Computed values

Calculations on interstitial N at the θ-CuAl$_{2}$ (112)[1$\bar{1}$0] symmetric tilt grain boundary (1.21 solute atoms/nm²) with r2SCAN (remark: not checked against measurements; may include another fault beside the boundary; a lower structure may exist; the solute's site lies off the boundary plane) yield a segregation energy from the same sort of site in bulk CuAl2 (negative if bound) (most stable site) of 0.06 eV.